[DLPNO-CCSD(T)/CBS//B3LYP-D4 plus ωB97M-V/SMD solvation with no outer waters] reaction [Al(H2O)6]³⁺ + C6H5O⁻ ⇌ [Al(C6H5O)(H2O)5]²⁺ + H2O in aqueous solution, ligand, in any protonation state: phenolate (remark: the same calculation in ωB97M-V/SMD missed its lab check; the method's mean absolute error on like measurements is 9.5 log units): decadic logarithm of the complexation constant at 25 °C = 16.7
[r²SCAN-D4/SMD//B3LYP-D4 with no outer waters] aqueous-phase ligand substitution [Ni(H2O)6]²⁺ + C3H5NO2S²⁻ → [Ni(C3H5NO2S)(H2O)3] + 3 H2O, ligand, in any protonation state: L-cysteinate (remark: the same calculation in ωB97M-V/SMD missed its lab check; the method's mean absolute error on like measurements is 8.8 log units): decadic logarithm of the complexation constant at 25 °C = 29.9
[ωB97M-V/SMD//B3LYP-D4 with 12 explicit outer waters plus a DLPNO-CCSD(T) correction found without them] ligand substitution [Cu(H2O)4]⁺ + NCS⁻ → [Cu(NCS)(H2O)3] + H2O in aqueous solution, ligand, in any protonation state: thiocyanate (remark: the same calculation in ωB97M-V/SMD missed its lab check; the method's mean absolute error on like measurements is 2.3 log units): decadic logarithm of the complexation constant at 25 °C = 6.2
[ωB97M-V/SMD//B3LYP-D4 with 12 explicit outer waters] aqueous equilibrium [Ti(H2O)7]⁴⁺ + F⁻ ⇌ [TiF(H2O)5]³⁺ + 2 H2O (remark: this method missed its lab check; the method's mean absolute error on like measurements is 1.8 log units): decadic logarithm of the complexation constant at 25 °C = 16.3, standard reaction Gibbs energy at 25 °C = -92.8 kJ mol⁻¹
[ωB97M-V/SMD//B3LYP-D4 with no outer waters] complexation equilibrium [VO(H2O)5]²⁺ + F⁻ ⇌ [VOF(H2O)4]⁺ + H2O in water (remark: this method missed its lab check; the method's mean absolute error on like measurements is 8.1 log units): decadic logarithm of the complexation constant at 25 °C = 22.0, standard reaction Gibbs energy at 25 °C = -125.8 kJ mol⁻¹
[PBE0-D3(BJ)/SMD//B3LYP-D4 with no outer waters] complexation equilibrium [CrF4(H2O)2]⁻(aq) + F⁻(aq) ⇌ [CrF5(H2O)]²⁻(aq) + H2O (remark: the same calculation in ωB97M-V/SMD missed its lab check; the method's mean absolute error on like measurements is 8.8 log units): decadic logarithm of the complexation constant at 25 °C = 9.6
[r²SCAN-D4/SMD//B3LYP-D4 with 12 explicit outer waters] ligand substitution [Al(H2O)6]³⁺ + CO3²⁻ → [Al(HCO3)(OH)(H2O)4]⁺ + H2O in water, ligand, in any protonation state: carbonate (remark: the same calculation in ωB97M-V/SMD missed its lab check; the method's mean absolute error on like measurements is 1.9 log units): decadic logarithm of the complexation constant at 25 °C = 9.1
[ωB97M-V/SMD//B3LYP-D4 with no outer waters] binding of the C2H4NO2⁻ anion to [Zn(H2O)6]²⁺ yielding [Zn(C2H4NO2)(H2O)4]⁺ + 2 H2O in water, ligand, in any protonation state: acetohydroxamate (remark: this method missed its lab check; the method's mean absolute error on like measurements is 8.1 log units): decadic logarithm of the complexation constant at 25 °C = 16.4, standard reaction Gibbs energy at 25 °C = -93.9 kJ mol⁻¹
[r²SCAN-D4/SMD//B3LYP-D4 with no outer waters] reaction [Fe(H2O)6]³⁺ + C2H3N4⁻ ⇌ [Fe(C2H4N4)(OH)(H2O)4]²⁺ + H2O in aqueous solution, ligand, in any protonation state: 3-amino-1,2,4-triazole (remark: the same calculation in ωB97M-V/SMD missed its lab check; the method's mean absolute error on like measurements is 8.8 log units): decadic logarithm of the complexation constant at 25 °C = 30.5
[ωB97M-V/C-PCM//B3LYP-D4 with no outer waters] [In(H2O)6]³⁺(aq) + C2H2O2S²⁻(aq) ⇌ [In(C2H2O2S)(H2O)4]⁺(aq) + 2 H2O, ligand, in any protonation state: thioglycolate (remark: the same calculation in ωB97M-V/SMD missed its lab check): decadic logarithm of the complexation constant at 25 °C = 46.4
[ωB97M-V/SMD//B3LYP-D4 with no outer waters] reaction [Ru(H2O)6]³⁺ + CN⁻ ⇌ [Ru(CN)(H2O)5]²⁺ + H2O in aqueous solution, ligand, in any protonation state: cyanide (remark: this method missed its lab check; the method's mean absolute error on like measurements is 8.1 log units): decadic logarithm of the complexation constant at 25 °C = 26.4, standard reaction Gibbs energy at 25 °C = -150.4 kJ mol⁻¹
[r²SCAN-D4/SMD//B3LYP-D4 with 12 explicit outer waters] [VF5(H2O)]2- + F- = [VF6]3- + H2O (aqueous) (remark: the same calculation in ωB97M-V/SMD missed its lab check; the method's mean absolute error on like measurements is 1.9 log units): decadic logarithm of the complexation constant at 25 °C = -4.9
[PBE0-D3(BJ)/SMD//B3LYP-D4 with 12 explicit outer waters] complexation equilibrium [AgI2(H2O)]⁻(aq) + I⁻(aq) ⇌ [AgI3]²⁻(aq) + H2O (remark: the same calculation in ωB97M-V/SMD missed its lab check; the method's mean absolute error on like measurements is 2.2 log units): decadic logarithm of the complexation constant at 25 °C = 0.3
[LC-ωPBE-D3(BJ)/SMD//B3LYP-D4 with no outer waters] the aqueous equilibrium [AgI(H2O)] + I⁻ ⇌ [AgI2]⁻ + H2O (remark: the same calculation in ωB97M-V/SMD missed its lab check; the method's mean absolute error on like measurements is 8.8 log units): decadic logarithm of the complexation constant at 25 °C = 10.3
[ωB97M-V/SMD//B3LYP-D4 with no outer waters] reaction of aqueous CeF4(H2O)4 with F⁻ to form CeF5(H2O)2⁻ and 2 H2O (remark: this method missed its lab check; the method's mean absolute error on like measurements is 8.1 log units): decadic logarithm of the complexation constant at 25 °C = 17.5, standard reaction Gibbs energy at 25 °C = -99.7 kJ mol⁻¹
[LC-ωPBE-D3(BJ)/SMD//B3LYP-D4 with no outer waters] anation of aqueous [VF5(H2O)] by F⁻ to give [VF6]⁻ and H2O (remark: the same calculation in ωB97M-V/SMD missed its lab check; the method's mean absolute error on like measurements is 8.8 log units): decadic logarithm of the complexation constant at 25 °C = 22.8